According to r2SCAN+rVV10, a P interstitial defect (P(i)) in 2H-MoTe2 in P63/mmc, hexagonal has a d_min(P–Te), q = -1 of 2.33 Å. At the HSE06 level, P on Te's site in trigonal Te in P3121 shows a d_min(P–Te), q = -1 of 2.49 Å and an off-centre displacement of the P atom at charge -1 of 0.06 Å.